gaseous Co(iPr-amd)2, 10 Pa in 100 Pa of N2, iPr-amd: N,N'-diisopropylacetamidinate; unimolecular rate theory on PBE0-D3(BJ) (remark: the same calculation in ωB97M-V missed its lab check on main-group rates); log10 of the total unimolecular decomposition rate constant in s⁻¹ at 100 °C, one-step channels: -13.6; log10 of the total unimolecular decomposition rate constant in s⁻¹ at 200 °C, one-step channels: -6.1; log10 of the total unimolecular decomposition rate constant in s⁻¹ at 300 °C, one-step channels: -2.0; log10 of the total unimolecular decomposition rate constant in s⁻¹ at 400 °C, one-step channels: 0.3; decomposition temperature at a total one-step unimolecular rate of 0.01 s⁻¹: 300 °C
gas-phase dissociation 4-ClC6H4NH2 → C6H4Cl (SMILES Clc1cc[c]cc1) + NH2, parent molecule: 4-chloroaniline; B2GP-PLYP-D3(BJ)//ωB97X-D3(BJ) (remark: not checked against measurements); BDE at 0 K: 4.45 eV